First-principles data

DFT-r2SCAN run on Sr2MgNi4Ge3 (P-4m2) (remark: metallic, and in good metals electrons carry most of the heat) finished: bulk/shear modulus ratio = 2.57, longitudinal elastic wave velocity (vl) = 4.68 km s⁻¹, transverse speed of sound = 2.37 km s⁻¹, average sound speed v_avg = 2.66 km s⁻¹, Debye temperature θD = 303 K, minimum lattice thermal conductivity = 0.77 W/mK
DFT-r2SCAN run on Ba3SrPd8 (R3m) (remark: metallic, and in good metals electrons carry most of the heat) finished: bulk/shear modulus ratio = 2.92, longitudinal elastic wave velocity (vl) = 3.70 km s⁻¹, transverse speed of sound = 1.80 km s⁻¹, average sound speed v_avg = 2.02 km s⁻¹, Debye temperature θD = 217 K, minimum lattice thermal conductivity = 0.53 W/mK
r2SCAN+rVV10 run on orthorhombic Ba2SrSnS4 (No. 74) finished: bulk/shear modulus ratio = 1.86, longitudinal elastic wave velocity (vl) = 4.52 km s⁻¹, transverse speed of sound = 2.53 km s⁻¹, average sound speed v_avg = 2.82 km s⁻¹, Debye temperature θD = 273 K, minimum lattice thermal conductivity = 0.56 W/mK
DFT-r2SCAN run on orthorhombic Nb3AlB4 (No. 47) (remark: metallic, and in good metals electrons carry most of the heat) finished: bulk/shear modulus ratio = 1.78, longitudinal elastic wave velocity (vl) = 7.90 km s⁻¹, transverse speed of sound = 4.48 km s⁻¹, average sound speed v_avg = 4.98 km s⁻¹, Debye temperature θD = 666 K, minimum lattice thermal conductivity = 1.9 W/mK
DFT-r2SCAN run on RhAu2Zn8 (C2/m) (remark: metallic, and in good metals electrons carry most of the heat) finished: bulk/shear modulus ratio = 4.82, longitudinal elastic wave velocity (vl) = 3.56 km s⁻¹, transverse speed of sound = 1.44 km s⁻¹, average sound speed v_avg = 1.63 km s⁻¹, Debye temperature θD = 195 K, minimum lattice thermal conductivity = 0.58 W/mK
DFT-r2SCAN run on tetragonal Y4Ni3RuSi4 (No. 115) (remark: metallic, and in good metals electrons carry most of the heat) finished: bulk/shear modulus ratio = 1.77, longitudinal elastic wave velocity (vl) = 5.56 km s⁻¹, transverse speed of sound = 3.16 km s⁻¹, average sound speed v_avg = 3.51 km s⁻¹, Debye temperature θD = 399 K, minimum lattice thermal conductivity = 0.96 W/mK
r2SCAN+rVV10 run on monoclinic KTiPSe5 (No. 12) finished: bulk/shear modulus ratio = 2.27, longitudinal elastic wave velocity (vl) = 2.80 km s⁻¹, transverse speed of sound = 1.48 km s⁻¹, average sound speed v_avg = 1.65 km s⁻¹, Debye temperature θD = 163 K, minimum lattice thermal conductivity = 0.35 W/mK
DFT-r2SCAN run on orthorhombic Sr2Pt5Au5 (No. 47) (remark: metallic, and in good metals electrons carry most of the heat) finished: bulk/shear modulus ratio = 2.58, longitudinal elastic wave velocity (vl) = 3.76 km s⁻¹, transverse speed of sound = 1.90 km s⁻¹, average sound speed v_avg = 2.13 km s⁻¹, Debye temperature θD = 234 K, minimum lattice thermal conductivity = 0.57 W/mK